{"compound": "zinc blende CdS", "method": "PBEsol", "electron effective mass m* [m_0]": 0.11, "experiment": "CdS (phase not stated): electron mass = 0.21 m_e (weighted average over directions)"}
{"compound": "Pd1 S2", "space_group": "Pbca", "system": "uniaxial strain ∥ [001]: -2%", "method": "LDA", "near-Fermi-level density of states (DOS, window half-width ≈ 0.4 eV) [states/eV per atom]": 0.256}
{"compound": "Bi1 Sb1 Te3", "space_group": "Cm", "method": "PBE+D3(BJ)", "mean atomic volume [A^3/atom]": 32.6}
{"compound": "Ga2Al2P3As", "space_group": "Pm", "system": "+2.4% biaxial strain in the (100) plane", "method": "PBEsol", "remark": "doubtful", "static k value": 12.7}